According to r2SCAN, an isolated As impurity in BaNi2Si (barium nickel silicide) in Pmmn (remark: it replaces Si) has a ΔH_soln (at solute saturation) of 1.28 eV and a volume change ΔV of 1.8 Å³ per solute atom. According to r2SCAN, an isolated Al impurity in Ta2GaC MAX phase (remark: it replaces Ga) has a ΔH_soln (at solute saturation) of 0.10 eV and a volume change ΔV of 2.3 Å³ per solute atom. According to r2SCAN, an isolated Mg impurity in C54 TiGe2 in Fddd (remark: it replaces Ge) has a ΔH_soln (at solute saturation) of 1.10 eV and a volume change ΔV of 5.6 Å³ per solute atom. At the r2SCAN level, an isolated Ge impurity in cubic TiAl3 (remark: it replaces Al) shows a ΔH_soln (at solute saturation) of 0.62 eV and a volume change ΔV of 0.0 Å³ per solute atom. At the r2SCAN level, an isolated Sn impurity in Y-Ni-Al compound YNi2Al3 in P6/mmm (remark: it replaces Al) shows a ΔH_soln (at solute saturation) of 0.96 eV and a volume change ΔV of 7.2 Å³ per solute atom. At the r2SCAN level, a dilute titanium substitutional on molybdenum (Ti(Mo)) in WC-type MoN shows a ΔH_soln (at solute saturation) of -0.79 eV and a volume change ΔV of -1.5 Å³ per solute atom. At the r2SCAN level, an isolated Mo impurity in ZrCuSiP in P4/nmm (remark: it replaces Zr) shows a ΔH_soln (at solute saturation) of 1.74 eV and a volume change ΔV of -7.2 Å³ per solute atom. According to r2SCAN, an isolated Cu impurity in Sr2RhO4 (strontium rhodium oxide) in I4/mmm (remark: it replaces Rh) has a ΔH_soln (at solute saturation) of 0.53 eV, a volume change ΔV of -1.5 Å³ per solute atom and a μ_solute of 0.7 μB. According to r2SCAN, a dilute Ca solute in ZrSi2 in Cmcm (remark: it replaces Zr) has a ΔH_soln (at solute saturation) of 1.07 eV and a volume change ΔV of 7.1 Å³ per solute atom. According to r2SCAN, an isolated Hf impurity in Mn-Co-Sn compound Mn2CoSn in Imm2 (remark: it replaces Co) has a ΔH_soln (at solute saturation) of 0.34 eV, a volume change ΔV of 13.0 Å³ per solute atom and a μ_solute of 0.4 μB. According to r2SCAN+rVV10, an isolated Cu impurity in Tb4Sb3 (terbium antimonide) in I-43d (remark: it replaces Sb) has a ΔH_soln (at solute saturation) of 0.55 eV and a volume change ΔV of -7.0 Å³ per solute atom. According to r2SCAN, an isolated Si impurity in Dy-Ni-Ga compound DyNi2Ga3 in P6/mmm (remark: it replaces Ga) has a ΔH_soln (at solute saturation) of 0.55 eV and a volume change ΔV of -2.8 Å³ per solute atom. According to r2SCAN, an isolated Mn impurity in Mo15S19 (molybdenum sulfide) in P6_3/m (remark: it replaces S) has a ΔH_soln (at solute saturation) of 0.68 eV, a volume change ΔV of -0.9 Å³ per solute atom and a μ_solute of 4.2 μB. At the r2SCAN level, an isolated Ba impurity in Zr-Sn compound ZrSn2 in Fddd (remark: it replaces Zr) shows a ΔH_soln (at solute saturation) of 3.46 eV and a volume change ΔV of 28.8 Å³ per solute atom. At the r2SCAN level, a dilute oxygen substitutional on carbon (O(C)) in VCr2C (vanadium chromium carbide) in Cmcm shows a ΔH_soln (at solute saturation) of 3.84 eV and a volume change ΔV of 0.7 Å³ per solute atom. According to r2SCAN, an isolated Nb impurity in Ti2AlN (titanium aluminum nitride) in P6_3/mmc (remark: it replaces Ti) has a ΔH_soln (at solute saturation) of 0.44 eV and a volume change ΔV of 1.7 Å³ per solute atom. At the r2SCAN level, an isolated Cr impurity in Al3TiN4 (aluminum titanium nitride) in Pm-3m (remark: it replaces Al) shows a ΔH_soln (at solute saturation) of -1.08 eV, a volume change ΔV of 0.9 Å³ per solute atom and a μ_solute of 1.8 μB. According to r2SCAN+rVV10, an isolated Mo impurity in Nb3Te4 (niobium telluride) in P6_3/m (remark: it replaces Nb) has a ΔH_soln (at solute saturation) of 0.28 eV and a volume change ΔV of -2.2 Å³ per solute atom. At the r2SCAN level, a dilute Pt solute in SrAg4Sb2 in R-3m (remark: it replaces Ag) shows a ΔH_soln (at solute saturation) of 1.09 eV and a volume change ΔV of -4.5 Å³ per solute atom. According to r2SCAN, an isolated Cu impurity in Sr-Pd-In compound SrPdIn4 in Cmcm (remark: it replaces Pd) has a ΔH_soln (at solute saturation) of 0.06 eV and a volume change ΔV of -2.1 Å³ per solute atom. According to r2SCAN, an isolated S impurity in Ce-Rh-Al compound CeRhAl in Pnma (remark: it replaces Rh) has a ΔH_soln (at solute saturation) of 1.68 eV and a volume change ΔV of 8.2 Å³ per solute atom. According to r2SCAN, an isolated As impurity in ZrCuGe2 (zirconium copper germanide) in P4/nmm (remark: it replaces Ge) has a ΔH_soln (at solute saturation) of -0.08 eV and a volume change ΔV of -0.1 Å³ per solute atom. According to r2SCAN, an isolated Ca impurity in BaIr2Si2 (barium iridium silicide) in P2_1/c (remark: it replaces Ba) has a ΔH_soln (at solute saturation) of 0.62 eV and a volume change ΔV of -6.2 Å³ per solute atom. At the r2SCAN level, a dilute oxygen substitutional on boron (O(B)) in tetragonal Fe2B shows a ΔH_soln (at solute saturation) of 3.86 eV, a volume change ΔV of 3.5 Å³ per solute atom and a μ_solute of 0.3 μB.